DFT results

We ran optB86b-vdW on orthorhombic Hg2Be2STe3 (#25) (-3% equibiaxial strain in (001), other strain components zero) and found that its energy difference ΔE with respect to the unstrained lattice is 17.72 meV per atom and its average of the two in-plane principal stresses (tension taken as positive) is -3.817 GPa.
When VSTe (P3m1) is calculated with rVV10 (remark: without LO-TO splitting), the highest phonon wavenumber at q = 0 (without LO–TO splitting) is 301 cm-1.